{"formula": "K2Sr6Cd7Ge39", "sg": "R3, no. 146", "case": "(10-10) facet", "xc": "r2SCAN+rVV10", "remark": "perhaps lowered by a distortion", "surface formation energy [J/m2]": 0.8}
{"formula": "SrAlSn", "sg": "P-3m1, no. 164", "xc": "r²SCAN", "total magnetic moment per atom [μB per atom]": 0.0}